Computed values

## Ag4TeSe2 [P1]
r²SCAN results
r2SCAN Eg w/o SOC: 0.49 eV

## C10H12O3 [P-1]
r²SCAN results
r2SCAN Eg w/o SOC: 3.73 eV

## trigonal CsRb2Bi2Br9 [P-3m1]
r²SCAN results
r2SCAN Eg w/o SOC: 2.76 eV

## orthorhombic Rb5(HF2)F4·2H2O [Pccn]
r²SCAN results
r2SCAN Eg w/o SOC: 6.33 eV

## orthorhombic NaSc2F7 [Cmmm]
r²SCAN results
r2SCAN Eg w/o SOC: 6.59 eV

## C4H6Ag2Mo4N6O13 [P-1]
r²SCAN results
r2SCAN Eg w/o SOC: 1.71 eV

## half-Heusler NbCoGe
r²SCAN results
r2SCAN Eg w/o SOC: 1.34 eV

## orthorhombic Cs2S5 [P212121]
r²SCAN results
r2SCAN Eg w/o SOC: 1.95 eV

## orthorhombic K2S5 [P212121]
r²SCAN results
r2SCAN Eg w/o SOC: 1.94 eV

## InAlS3 [P21/m]
r²SCAN results
r2SCAN Eg w/o SOC: 2.20 eV

## KNa2ZnF5 [Immm]
r²SCAN results
r2SCAN Eg w/o SOC: 5.16 eV

## TlPbRhF6 [P-31c]
r²SCAN results
r2SCAN Eg w/o SOC: 2.29 eV

## tetragonal K2PbSnTe4 [I-42m]
r²SCAN results
r2SCAN Eg w/o SOC: 0.61 eV

## SrPdP2O7 [Imma]
r²SCAN results
r2SCAN Eg w/o SOC: 0.93 eV

## orthorhombic RaPb2Se3 [Immm]
r²SCAN results
r2SCAN Eg w/o SOC: 1.71 eV

## C21H15BrN2S [P-1]
r²SCAN results
r2SCAN Eg w/o SOC: 2.24 eV

## orthorhombic NbRhS4 [Pmn21]
r²SCAN results
r2SCAN Eg w/o SOC: 0.37 eV

## rhombohedral Ba2HfP2N6 [R-3m]
r²SCAN results
r2SCAN Eg w/o SOC: 1.59 eV

## monoclinic Sr2IrTaO6 [C2/m]
r²SCAN results
r2SCAN Eg w/o SOC: 1.87 eV

## orthorhombic C3H9N3O2 [P212121]
r²SCAN results
r2SCAN Eg w/o SOC: 5.22 eV

## C15H14F3N3O3 [P-1]
r²SCAN results
r2SCAN Eg w/o SOC: 2.83 eV

## triclinic C16H12Cl2N4Zn [P-1]
r²SCAN results
r2SCAN Eg w/o SOC: 2.39 eV

## monoclinic Rb5TlCl6 [C2/m]
r²SCAN results
r2SCAN Eg w/o SOC: 5.01 eV

## monoclinic BaAs2Se4 [Cc]
r²SCAN results
r2SCAN Eg w/o SOC: 1.46 eV